First-principles data

At the DFT-r2SCAN level, Pa(SO4)2F (P-3m1) shows a mean Bader charge on protactinium atoms of 3.28 e, a mean Bader charge on sulfur atoms of 4.14 e, a mean Bader charge on oxygen atoms of -1.36 e and a mean Bader charge on fluorine atoms of -0.71 e. At the r2SCAN+rVV10 level, Al2SbSe4 (P4/nnc) shows a mean Bader charge on aluminum atoms of 2.22 e, a mean Bader charge on antimony atoms of 0.76 e and a mean Bader charge on selenium atoms of -1.30 e. According to r2SCAN+rVV10, Cs2PtI6 (Fm-3m) has a mean Bader charge on cesium atoms of 0.82 e, a mean Bader charge on platinum atoms of 0.15 e and a mean Bader charge on iodine atoms of -0.30 e. According to DFT-r2SCAN, SrBiO(BO3) (P2_1/c) has a mean Bader charge on strontium atoms of 1.65 e, a mean Bader charge on bismuth atoms of 1.94 e, a mean Bader charge on boron atoms of 2.39 e and a mean Bader charge on oxygen atoms of -1.49 e. At the r2SCAN+rVV10 level, RbBSe3 (P2_1/c) shows a mean Bader charge on rubidium atoms of 0.82 e, a mean Bader charge on boron atoms of 0.84 e and a mean Bader charge on selenium atoms of -0.56 e. According to r2SCAN+U, K2Co3(P2O7)2·2H2O (P21/c) has a mean Bader charge on potassium atoms of 0.89 e, a mean Bader charge on cobalt atoms of 1.50 e, a mean Bader charge on hydrogen atoms of 0.64 e, a mean Bader charge on phosphorus atoms of 3.86 e and a mean Bader charge on oxygen atoms of -1.52 e. At the r2SCAN+U level, Sr2NiSbO6 (C2/m) shows a mean Bader charge on strontium atoms of 1.63 e, a mean Bader charge on nickel atoms of 1.51 e, a mean Bader charge on antimony atoms of 3.04 e and a mean Bader charge on oxygen atoms of -1.30 e. At the DFT-r2SCAN level, Rh3PtSn4 (Pm) shows a mean Bader charge on rhodium atoms of -0.67 e, a mean Bader charge on platinum atoms of -0.97 e and a mean Bader charge on tin atoms of 0.75 e.